According to LDA, the (11-20) Y<sub>2</sub>PTe surface [P6<sub>3</sub>/mmc] (6.1 Å film) has a density of states within about 0.2 eV of the Fermi level of 0.680 states/eV per atom.
According to r2SCAN, the (010) Ag<sub>3</sub>Zn<sub>3</sub>Ga<sub>2</sub> surface [C2/m] (8.5 Å film) (remark: doubtful) has a density of states within about 0.2 eV of the Fermi level of 0.231 states/eV per atom.
At the optB88-vdW level, a (110) surface slab of Pd<sub>8</sub>In (about 12 Å thick ({100} on the underlying cubic axes), with Pt for the outermost Pd) (remark: doubtful) shows a density of states within about 0.2 eV of the Fermi level of 1.301 states/eV per atom.
According to mBEEF, the (101) surface of Ir3Si [I4/mcm] (4.4 Å film) has a density of states within about 0.2 eV of the Fermi level of 1.068 states/eV per atom.
According to r2SCAN-L, the (001) CaMg<sub>4</sub>Ag<sub>2</sub> surface [P4<sub>2</sub>/mnm] (6.8 Å film) (remark: doubtful) has a density of states within about 0.2 eV of the Fermi level of 0.539 states/eV per atom.
According to r2SCAN, the (110) surface of CaInN [P4/nmm] (10.2 Å film) (remark: doubtful) has a density of states within about 0.2 eV of the Fermi level of 0.155 states/eV per atom.
At the PBEsol level, the (100) LaTiAlGe<sub>2</sub> surface [I-4m2] (10.2 Å film) shows a density of states within about 0.2 eV of the Fermi level of 0.831 states/eV per atom.
At the rev-vdW-DF2 level, the (001) BaCa<sub>2</sub>Sn surface [Cmcm] (13.5 Å film) shows a density of states within about 0.2 eV of the Fermi level of 1.030 states/eV per atom.
According to HSE06, Ba<sub>3</sub>O [Cmme] has a density of states within about 0.2 eV of the Fermi level of 0.842 states/eV per atom.
At the EV93 level, the (10-10) LaAg<sub>2</sub>Zn surface [R-3m] (7.9 Å film) (remark: doubtful: the cells may differ in a second way, such as a distortion that only some of them made, so their differences needn't come from the stated change) shows a density of states within about 0.2 eV of the Fermi level of 0.788 states/eV per atom.
At the r2SCAN+rVV10 level, the (110) surface of Mn2ZnGa [Fm-3m] (4.1 Å film) shows a density of states within about 0.2 eV of the Fermi level of 0.594 states/eV per atom and a largest spin moment on one atom of 4.103 μB.
According to HSE06, Ta<sub>2</sub>RuSi<sub>2</sub> [C2/m] has a density of states within about 0.2 eV of the Fermi level of 0.319 states/eV per atom.
At the PBEsol level, the (100) surface of LaScP [I4/mmm] (4.2 Å film) shows a density of states within about 0.2 eV of the Fermi level of 1.445 states/eV per atom.
According to MS-B86bl, the (101) Y<sub>3</sub>AgZn<sub>2</sub> surface [P4/mmm] (13.4 Å film) has a density of states within about 0.2 eV of the Fermi level of 0.875 states/eV per atom.
At the mBEEF level, the (110) Hf<sub>2</sub>MoRu surface [P4/mmm] (4.6 Å film) shows a density of states within about 0.2 eV of the Fermi level of 1.043 states/eV per atom.
According to r2SCAN, the (11-20) BaNiCu<sub>2</sub> surface [R-3m] (8.3 Å film) has a density of states within about 0.2 eV of the Fermi level of 0.573 states/eV per atom.
At the LDA level, Ag4CuAl3 [P2/m] shows a density of states within about 0.2 eV of the Fermi level of 0.250 states/eV per atom.
According to HSE06, RuCo<sub>2</sub>Ni<sub>2</sub> [C2/m] has a density of states within about 0.2 eV of the Fermi level of 0.452 states/eV per atom, a spin polarisation near the Fermi level of -33.46 % and a largest spin moment on one atom of 2.108 μB.
According to HSE06, In<sub>2</sub>AlAs<sub>3</sub> [P-3m1] has a density of states within about 0.2 eV of the Fermi level of 0.403 states/eV per atom.
At the HSE06 level, the (11-20) surface of V2CS [R-3m] (7.6 Å film) shows a density of states within about 0.2 eV of the Fermi level of 0.504 states/eV per atom.
According to HSE12, the (11-20) MgNi<sub>4</sub>P<sub>2</sub> surface [R-3m] (9.4 Å film) has a density of states within about 0.2 eV of the Fermi level of 0.307 states/eV per atom.
At the TM level, the (001) Sb<sub>5</sub>Se<sub>8</sub> surface [F-43m] (11.7 Å film) shows a density of states within about 0.2 eV of the Fermi level of 0.312 states/eV per atom.
According to HISS, CoMnS<sub>3</sub> [P2<sub>1</sub>/m] has a density of states within about 0.2 eV of the Fermi level of 0.207 states/eV per atom, a spin polarisation near the Fermi level of 100 % and a largest spin moment on one atom of 3.747 μB.
At the PBEsol level, Y<sub>3</sub>RhIn<sub>2</sub>Al<sub>3</sub> [P-62m] (remark: doubtful) shows a density of states within about 0.2 eV of the Fermi level of 0.417 states/eV per atom.
At the HSE06 level, the (100) PtPdZn<sub>4</sub> surface [C2/m] (16.2 Å film) shows a density of states within about 0.2 eV of the Fermi level of 0.241 states/eV per atom.
At the r2SCAN+D3(BJ) level, the (001) La<sub>3</sub>InSn<sub>3</sub> surface [C2/m] (14.7 Å film) shows a density of states within about 0.2 eV of the Fermi level of 0.494 states/eV per atom.
At the rVV10 level, a sheet of PtVMoSe6 [Cm] (1 layer) shows a density of states within about 0.2 eV of the Fermi level of 0.498 states/eV per atom.
According to PBEsol, the (10-10) MgYPd<sub>4</sub>Sn<sub>2</sub> surface [R-3m] (6.7 Å film) has a density of states within about 0.2 eV of the Fermi level of 0.552 states/eV per atom.
At the HSE06 level, CuAl<sub>8</sub> [I4/mmm] shows a density of states within about 0.2 eV of the Fermi level of 0.278 states/eV per atom.
At the r2SCAN level, AuAsTe [C2/m] shows a density of states within about 0.2 eV of the Fermi level of 0.281 states/eV per atom.
According to HSE06, the (10-10) Mg<sub>3</sub>IrCu<sub>2</sub> surface [P-3m1] (3.8 Å film) (remark: doubtful) has a density of states within about 0.2 eV of the Fermi level of 0.228 states/eV per atom.
At the PBEsol level, the (11-20) Co<sub>2</sub>NiAl<sub>4</sub> surface [R3m] (5.4 Å film) shows a density of states within about 0.2 eV of the Fermi level of 0.815 states/eV per atom, a spin polarisation near the Fermi level of -28.93 % and a largest spin moment on one atom of 0.992 μB.